Within HSE, chalcopyrite copper aluminum diselenide (space group No. 122) is found to have an assured electron complexity factor (HSE06) of 0.9, an assured electron density-of-states effective mass (HSE06) of 0.16 m_0, a smallest vertical energy difference, up to 5 eV, between the electron band and the next band near the conduction band edge in HSE06 of 0.40 eV and a HSE06 mean effective mass m* of the heavier charge carrier of 0.77 m_0.